Compound; Case; Theory; ¹³C isotropic hyperfine parameter a_iso [MHz]; ¹³C anisotropic hyperfine parameter b (A∥ = a + 2b) [MHz]; Voronoi atomic spin population ρ [electrons]
beta-silicon carbide; C monovacancy, 3C polytype, charge +1, spin 1/2, about Cs symmetry, nucleus: C with 4 Si at 1.86 to 1.90 Å, 3.57 Å from the atom with the most spin, mean of 4 alike; DD-PBE0 on HSE06 geometries; 15.4; 2.90; 0.029